Calculations on hafnium titanium molybdenum boride (HfTiMoB₂) (Amm2) with PBEsol yield an electrical resistivity of a square nanowire 8 nm wide at 300 K of 17.4 micro-ohm cm.
Calculations on O₇SSi₄ (P1) with r2SCAN+rVV10 yield a volume of 15.0 Å³ per atom.
Calculations on the Zr-Ag-Al compound Zr₂Ag₂Al (I4/mmm) with r2SCAN yield a volume of 19.0 Å³ per atom.
Calculations on lithium calcium scandium nitride (LiCaScN₂) (P3m1) with r2SCAN+rVV10 yield a lowest zone-center optical phonon frequency of 175 cm-1, a frequency of the highest optical mode at the Γ point (LO–TO splitting included) of 712 cm-1 and a mean polar phonon frequency of 303 cm-1.
Calculations on Cs3Na2TaO5 (P-1) with r2SCAN yield a ρ of 5.54 g/cm^3, an energy relative to competing phases of 39 meV atom⁻¹ and a cohesion energy of 4.50 eV/atom.
With r2SCAN+rVV10, we obtain for lanthanum copper silver iodide (La₂CuAgI) (P6̄m2) a ρ of 6.60 g/cm^3, an energy relative to competing phases of 51 meV atom⁻¹, a cohesion energy of 4.07 eV/atom and a density of states at the Fermi energy of 0.75 per eV per atom.
With r2SCAN+rVV10, we obtain for IMg₂Sb (P3̄m1) a ρ of 4.15 g/cm^3, an energy relative to competing phases of 39 meV atom⁻¹ and a cohesion energy of 2.70 eV/atom.
With PBEsol, from the optical spectrum, we obtain for lithium palladium hydride (LiPd₂H) (I4/mmm) (wavelength: 633, thickness: 10) a conduction-electron plasma energy of 6.70 eV.
With r2SCAN, we obtain for thorium rhodium boride (ThRh₃B) (P6₃/mmc) a ρ of 11.79 g/cm^3, an energy relative to competing phases of 103 meV atom⁻¹, a cohesion energy of 6.51 eV/atom and a density of states at the Fermi energy of 0.04 per eV per atom.
Calculations on lithium iridium hydride (Li₃IrH₄) (Cmcm) with r2SCAN yield a net magnetization of 0.00 μB/atom.
With r2SCAN+rVV10, we obtain for lithium cerium chloride (Li₂CeCl₆) (P3̄1m) a ρ of 2.83 g/cm^3, an energy relative to competing phases of 20 meV atom⁻¹ and a cohesion energy of 3.92 eV/atom.
With r2SCAN, we obtain for Mo2H3 (P-3m1) a ρ of 8.38 g/cm^3, an energy relative to competing phases of 1 meV atom⁻¹, a cohesion energy of 3.65 eV/atom and a density of states at the Fermi energy of 0.29 per eV per atom.